Simulation summary

formula	symmetry	system	functional	remark	result
the reaction HCOOH* → HCO* + OH* on Ru(0001) precovered with 1.3 PhEt per nm²	-	1.59 nm² cell, PhEt: ethylbenzene	RPBE//rev-vdW-DF2	any barrier to entering the layer is left out	energy of the transition state relative to the gas-phase reactant 0.47 eV
MoSi2 (molybdenum silicide)	I4/mmm	Ti atom occupying a Mo lattice site	DFT-r2SCAN	-	relaxation volume (225-site supercell) 1.4 Å³; distance from the defect atom to the nearest Si atom 2.59 Å; Bader charge of the Ti defect atom 1.17 e
dried a-SiO2 with strained, exposed Si sites and 1.4 free OH/nm²	-	reaction PH2(tBu) → C4H10P* + H* (by P-H scission, with the H going to the surface's O, opening one of the surface's Si-O bonds; PH2(tBu) = (tert-butyl)phosphine), 1.45 nm² cell, gas at 10 Pa	transition-state theory on r2SCAN+rVV10	this method missed its lab check on sticking probabilities; one patch of a glass that a learned potential made; the product can fall back, so it assumes a further step that takes 1 s; the slab has a lower form	log10 of the net rate per site in s⁻¹, ignoring competing reactions (150 °C) 0.7; log10 of the net rate per site in s⁻¹, ignoring competing reactions (250 °C) -1.4; log10 of the net rate per site in s⁻¹, ignoring competing reactions (350 °C) -3.3; log10 of the net rate per site in s⁻¹, ignoring competing reactions (450 °C) -4.6
the 180° domain wall on (010) in polar orthorhombic (Pca21) Hf0.889La0.056Ta0.056O2	-	with the tetragonal pattern kept and the polar layers in register, one random arrangement of 216 sites	r2SCAN+rVV10	-	lattice constant a (of a single domain) 5.252 Å; lattice constant b (of a single domain) 5.056 Å; lattice constant c (of a single domain) 5.073 Å
Si at the Ir(111)/bilayer graphene coincidence interface	-	one solute atom per 0.83 nm², matched at 13:16 surface cells, rotated by 13.9°, graphene strained by -0.5% and -0.5%	r2SCAN+rVV10	not checked against measurements; an idealized interface, with no sites tried inside the graphene	segregation energy from a substitutional site in bulk Ir (negative if bound) (most stable site) -0.88 eV
amorphous 2:1:1 indium-gallium-zinc oxide	-	In atom (neighbours O at 2.08, 2.15, 2.20, 2.24 and 2.26 Å; H at 1.84 Å; nearest metal Zn at 2.94 Å; 1.84 Å from the defect) at interstitial H (charge -1; as H on metal; nearest metals In at 1.8 Å, Zn at 1.9 Å, Zn at 1.9 Å, Zn at 2.3 Å and Ga at 3.2 Å)	DFT-r2SCAN	such values missed their lab check, which had only other elements; a learned potential made the glass; usually not the lowest form at this charge	quadrupole coupling C_Q of ¹¹⁵In 216 MHz; field-gradient asymmetry η 0.25
adsorbed SiH(CH3)3 on Ir(111)	-	-	detailed balance with unit sticking on rev-vdW-DF2	this method missed its lab check on binding energies	log10 of the desorption rate constant in s⁻¹ (200 °C) 10.6; log10 of the desorption rate constant in s⁻¹ (300 °C) 11.3; log10 of the desorption rate constant in s⁻¹ (400 °C) 11.8
alpha-Al2O3	R-3c	Si atom occupying an Al lattice site, charge -1, C3 symmetry, atom: the defect's Si, with 3 O as neighbours	DFT-r2SCAN	-	on-site force constant (stiffest axis, with all other atoms held) 32.3 eV/Å²; on-site force constant (middle axis, with all other atoms held) 32.3 eV/Å²; on-site force constant (softest axis, with all other atoms held) 25.2 eV/Å²
O interstitial defect in amorphous InGaZnO4, cooling rate = 270 K/ps	-	at a site where it rests at charge 0 as a peroxide ion, with O bonded to Ga at 1.95 Å, Zn at 2.02 Å, and O bonded to Zn at 1.95 Å, In at 2.15 Å	DFT-HSE06	a learned potential made the glass; not checked against measurements, and a related check on crystals missed; the RPA puts such levels lower in energy; one site in one model	transition level below conduction band (0/-2) 0.99 eV
fcc-Cu(111)/rs-TiN(111)/fcc-Cu(111) with an N-terminated, 3-atomic-layer TiN film	-	listed from the bottom up, matched at 13:9:13 surface cells, strained by up to 1%, each crystal's close-packed rows turned from the last one's by 14° then 14°, the two leads aligned	DFT-PBEsol	the same calculation in r2SCAN missed its lab check; an idealized interface	work of adhesion (between the TiN and the upper Cu) 3.61 J/m²
Rh	Fm-3m	free-standing 1.32 nm thick (111) film, 6 atomic layers, 300 K, current along [10-1]	PBEsol + non-self-consistent spin-orbit coupling on rescaled r2SCAN geometries	not checked against measurements; functionals differ widely on its moments	ballistic conductance per width (Fermi level shifted by -0.2 eV) 34.1 G₀/nm; ballistic conductance per width (Fermi level shifted by -0.1 eV) 33.5 G₀/nm; ballistic conductance per width (Fermi level shifted by +0.1 eV) 30.6 G₀/nm; ballistic conductance per width (Fermi level shifted by +0.2 eV) 29.7 G₀/nm
gaseous Ti(OMe)⁻	-	triplet, anion of: methoxotitanium	r2SCAN-D4//ωB97X-D3(BJ)	the singlet is spin-contaminated, so the true gap is probably about twice this	electronic energy of the singlet relative to the triplet 0.38 eV
SiF3N(CH3)2* dissociation into SiF2N(CH3)2* and F* on the Si-terminated C49-TiSi2(021) surface (a < c < b)	-	-	optB88-vdW//rev-vdW-DF2	the same calculation in rev-vdW-DF2 missed its lab check; DFT didn't follow the whole path	activation barrier from the adsorbed reactant 0.60 eV; energy of the transition state relative to the gas-phase reactant -0.03 eV
monoclinic (P21/c) Hf0.5Zr0.5O2 with In on 12.5% of the cation sites and Nb on 12.5% of the cation sites	-	stress-free, one quasi-random Hf12Zr12In4Nb4O64 cell	DFT-HSE06	not checked against measurements	calculated band gap (counting any defect levels) 4.52 eV
gaseous WHF3⁺	-	doublet, cation of: trifluorohydridotungsten	ωB97X-D3(BJ)	-	largest F-W-H angle 104 degrees
clean W(110)	-	H2 adsorbed on a full inhibitor layer of acetylacetone (enol) (bound by Hacac → C5H7O2* + ½ H2; 2.7 per nm²), 1.48 nm² cell	transition-state theory on r2SCAN+rVV10	this method missed its lab check on layers' densities and losses	log10 of the prefactor of molecular desorption in s⁻¹ (250 °C) 12.3; log10 of the rate constant of molecular desorption in s⁻¹ (150 °C) 12.9; log10 of the rate constant of molecular desorption in s⁻¹ (250 °C) 12.8; log10 of the rate constant of molecular desorption in s⁻¹ (350 °C) 12.7; log10 of the rate constant of molecular desorption in s⁻¹ (450 °C) 12.6
monoclinic HfO2	-	Se atom occupying an O lattice site, on the O site with 3 Hf neighbours at a mean 2.08 Å, net spin 0 μB at charge 0 and 1 μB at charge -1	DD-r2SCAN	from an extrapolated curve; such values missed their lab check	relaxation energy (charge -1, from the geometry of charge 0) 0.70 eV; Huang Rhys factor (charge -1, from the geometry of charge 0) 19
hexagonal ReB2	P6_3/mmc	-	RPBE + Boltzmann transport	the same calculation in r2SCAN missed its lab check	phonon-limited resistivity at 295 K (along a) 13.1 μΩ cm; phonon-limited resistivity at 295 K (along c) 3.05 μΩ cm; phonon-limited resistivity at 295 K (averaged over directions) 6.25 μΩ cm
perovskite SrTiO3	-	(001) film at +3% biaxial strain, space group Ima2, pseudocubic axes a ≤ b, single domain at 0 K and fixed strain	DFT (LDA)	the same calculation in r2SCAN+rVV10 missed its lab check; the cell is polar, so this may be a frozen ferroelectric's response; omits the quantum motion that keeps real SrTiO3 non-polar	permittivity between fields of ±1 MV/cm (normal to the film) 61.4; polarization induced by 1 MV/cm (normal to the film) 5.35 μC/cm²; energy density stored at 1 MV/cm (normal to the film) 2.67 J/cm³
an isolated pair of neutral Cu and Ru atoms	-	lowest electronic state found, head-on collision, by centre-of-mass energy	scalar-relativistic LDA	not checked against measurements	distance of closest approach (at 1 eV) 1.708 Å; distance of closest approach (at 3 eV) 1.635 Å; distance of closest approach (at 10 eV) 1.473 Å; distance of closest approach (at 30 eV) 1.273 Å; distance of closest approach (at 100 eV) 1.035 Å; distance of closest approach (at 300 eV) 0.815 Å
H/Si(001)-(2×1)	-	reaction H* + H* → H2(g) (recombinative desorption) at the two atoms of one dimer (Si-H and Ge-H), 2.36 nm² cell	transition-state theory on RPBE//r2SCAN+rVV10	r2SCAN+rVV10 missed its lab check on barriers; a higher saddle may lie on the way; other bonds change too; the surface rearranged as it relaxed	log10 of the rate constant of crossing the barrier in s⁻¹ (400 °C) -1.7; log10 of the rate constant of crossing the barrier in s⁻¹ (600 °C) 1.8; log10 of the rate constant of crossing the barrier in s⁻¹ (800 °C) 4.0; log10 of the rate constant of crossing the barrier in s⁻¹ (1000 °C) 5.5
rock-salt AlN co-doped with 8.33 at.% Mg and 8.33 at.% Si (cation basis)	-	stress-free, one quasi-random Al40Mg4Si4N48 cell	r2SCAN+rVV10	-	effective coordination number of N 5.9; mean bond length of N 2.014 Å
isolated neutral S–La diatomic system	-	lowest electronic state found, spin-unrestricted	scalar-relativistic r2SCAN	spin-contaminated, so the true ground state's may differ	net number of unpaired spins (0.3 Å apart) 3; net number of unpaired spins (1.4 Å apart) 1; net number of unpaired spins (1.5 Å apart) 1
Pt_3 cluster adsorbed on Ag(111)	-	lowest form found, unreacted with the surface	DFT-PBEsol	the same calculation in r2SCAN+rVV10 missed its lab check	binding energy per atom against isolated adatoms (positive if bound) 0.61 eV; energy to detach one atom as an isolated adatom 1.11 eV; energy per atom relative to the bulk metal 1.56 eV
SiH2(OH)–OSiH3 + HF reaction in water (Si–O cleavage, cluster model of hydrogen silsesquioxane)	-	3 further explicit waters, etchant at 1 mol/L, associative path	PBE0-D3(BJ)/SMD//B3LYP-D4	this method missed its lab check; the change with temperature is unreliable	log10 of the Eyring rate per bond in s⁻¹ (80 °C, 1 mol/L of etchant) 4.8
gaseous IrO2H⁻	-	doublet, anion of: hydridodioxoiridium	ωB97X-D3(BJ)	-	zero-point energy 0.318 eV
Pd4S (palladium sulfide)	P-42_1c	r2SCAN structure	r2SCAN + SOC + Boltzmann transport with a constant mean free path	not checked against measurements	transverse orbital magnetoresistance Δρ/ρ (averaged over three axes, with field times mean free path at 100 T nm) 1.4 %; transverse orbital magnetoresistance Δρ/ρ (averaged over three axes, with field times mean free path at 1000 T nm) 40 %; longitudinal orbital magnetoresistance Δρ/ρ (averaged over three axes, with field times mean free path at 100 T nm) 0.64 %; longitudinal orbital magnetoresistance Δρ/ρ (averaged over three axes, with field times mean free path at 1000 T nm) 13 %
gas-phase dissociative electron attachment e⁻ + WOF4(NHMe2) → WF4(NHMe2) + O⁻	-	-	PBE0-D3(BJ)//ωB97X-D3(BJ)	not checked against measurements	thermochemical threshold energy at 0 K 5.72 eV
sublimation Zn2(C5Me5)2(s) → Zn2(C5Me5)2(g)	-	molecular crystal, space group P-1, 2 formula units per primitive cell	r2SCAN-D4//rev-vdW-DF2	the same calculation in rev-vdW-DF2 missed its lab check on differences between like compounds	static sublimation energy (no vibrations) 120.8 kJ/mol; sublimation enthalpy at 298 K 117.4 kJ/mol; D4 dispersion part of the static sublimation energy 87.2 kJ/mol
LiNbO3	R3c	LiNbO3-type structure, in shear on (01-12) along [01-1-1], other stresses relaxed	DFT-r2SCAN	-	distance between the Li-O neighbours that the load stretches most (at 0% shear strain) 2.238 Å; distance between the Li-O neighbours that the load stretches most (at 1.4% shear strain) 2.248 Å; distance between the Li-O neighbours that the load stretches most (at 3.5% shear strain) 2.261 Å; distance between the Li-O neighbours that the load stretches most (at 7% shear strain) 2.281 Å; distance between the Li-O neighbours that the load stretches most (at 10.5% shear strain) 2.329 Å; distance between the Li-O neighbours that the load stretches most (at 12.2% shear strain) 2.370 Å
Cl in place of one Si atom in the top plane of the Si-terminated Mo3Si(110) surface	-	Cl relaxes off the site	BEEF-vdW on rescaled rev-vdW-DF2 geometries	the same calculation in rev-vdW-DF2 missed its lab check on pure metals	substitution energy (Cl taken from gaseous HCl minus ½ H2, Si returned to solid Si) 0.60 eV; segregation energy (from the like site 3.2 Å deep, negative if this site is favored) -4.87 eV
interstitial F in a stack of amorphous SiO2 between Mo(110) electrodes with 1.8 more O per nm²	-	2.8 Å inside the electrode from interface 1, 8.9×10¹³ per cm²	LAK	one site in one model	Bader charge of the F atom -0.83 e